orthorhombic Ta4CoGe (space group Cmme) by DFT (r2SCAN) -> modulus of rigidity 120 GPa, Young's modulus of elasticity 304 GPa
ZnGa4P4S (space group R3m), temperature: 300, grain: 20 by Boltzmann equation in PET-MAD, on a structure that the potential relaxed and DFT didn't -> κ_l,avg (grain size 20 nm, 300 K, MLIP-BTE) 4.61 W/m-K
trigonal Mg3Zn3Mn2Mo7ON14 (space group P3m1) by DFT (r2SCAN) -> maximum on-site magnetic moment 3.91 Bohr magnetons, Fermi-level spin polarization magnitude 0.00 %, ferromagnetic stabilization energy relative to the lowest competing magnetic order -169 meV per magnetic atom
triclinic Cu2Te2Se (space group P-1) by DFT (r2SCAN) -> cell volume per atom 24.4 A^3/atom
rhombohedral Pb2SnGeS4 (space group R3m) by DFT (r2SCAN) -> total magnetic moment per atom 0.00 μ_B/atom
BiSc2Te3 (space group P-3m1) by r2SCAN+D4 -> incompressibility 25 GPa
CdZnP4 (space group C2221) by HSEsol, of the electrons alone, at long wavelengths -> n_max − n_min 0.254, index of refraction (n) 3.735
monoclinic BiSbTe3(40-1) surface (space group C2/m) by r2SCAN+rVV10 -> E_surf 0.29 J m⁻²